At the DFT-LDA level, a neutral Cl interstitial in Sc7CoCl12 (space group R-3) (40-atom cell, from the pure elements) (remark: doubtful: it includes the strain energy of another functional's geometry) shows a formation enthalpy of -1.70 eV.

At the HSE level, the monoclinic Sn₂Ag₄Ba₃ (110) surface (space group C2/m) (8.9 Å thick) shows a work function of 3.41 eV.

According to HSE06+D3(BJ), HgSe (space group Pnma) has a hole effective mass m_h* harmonically averaged over directions of 0.588 m₀. Experimentally, HgSe (zinc blende, F-43m) has a hole mass of 0.78 m_e (single value).

At the PBEsol+SOC level, the (001) surface of USb (space group Fm-3m) (12.2 Å film) shows a net spin moment of 1.16 μB/atom.